Calculated properties

* AgPbAlAs2 (space group Pmmm): PET-OMat-S (machine-learned potential) softest optical mode frequency at q = 0 (negative if unstable) -30.39 cm-1
* Re2S7SeSn2 (space group Pm, monoclinic): LDA (remark: doubtful: it includes the strain energy of another functional's geometry) formation energy per atom -0.32 eV per atom